Calculations on Ba2Ag2Zn4GaPb (space group C2) (-2.4% uniaxial strain along [010]) with GGA-PBEsol yield a DOS within ~0.2 eV of EF of 0.454 states/eV per atom, a strain energy of 1.833 meV/atom and a uniaxial tensile stress (negative in compression) of -1.144 GPa.
Calculations on SrTlO6I (space group P312, trigonal) (-3% uniaxial strain along [1-100], other dimensions held) with HSE yield a theoretical minimum direct energy gap of 3.623 eV, a strain energy of 8.637 meV/atom and a uniaxial tensile stress (negative in compression) of -5.764 GPa.
With r²SCAN, we obtain for CrAu6In (space group P4/mmm, tetragonal) (spins alternating (110) planes) a DOS within ~0.4 eV of EF of 0.346 states/eV per atom, a maximum atom-resolved spin moment of 3.995 μB and an E − E(FM start) of -5.57 meV per Cr atom.
Calculations on In8As7Sb (space group R3) with SevenNet-0 (machine-learned potential) yield a C44 of 17.98 GPa, an isotropic Poisson ratio (VRH) of 0.346, a longitudinal sound speed in the polycrystalline material of 3.346 km s⁻¹, a polycrystalline transverse sound velocity of 1.622 km s⁻¹ and a ΘD (elastic) of 179.3 K.
Calculations on ZnCdMnNbO6 (space group P1, triclinic) (spins alternating (001) planes) with GGA-PBEsol yield a maximum atom-resolved spin moment of 3.205 μB and an energy relative to the FM-initialized state of -5.34 meV per Mn atom.
Calculations on HgN4H8Cl2 (space group C2/m) (on the lattice of ZnN4H8Cl2) with GGA-PBEsol yield a strong optical absorption onset E_onset at 10 μm⁻¹ of 4.614 eV, a reflectivity R(λ = 589 nm) of 11.92 %, an index of refraction at 589 nm of 2.055, an extinction coefficient κ (λ = 589 nm) of 0.000, an index of refraction at 193 nm of 1.940 and an extinction coefficient κ (λ = 193 nm) of 0.947.
With GGA-PBEsol, we obtain for AlAsS2 (space group P2/c, monoclinic) a volume of 19.1 Å³ per atom.
With PBEsol+DMFT, we obtain for FeCo5Al4 (space group P4/mmm) a maximum dynamically screened moment of a d shell in the paramagnetic state of 2.512 μB and a maximum short-time (τ = 0) d-shell moment of 2.740 μB.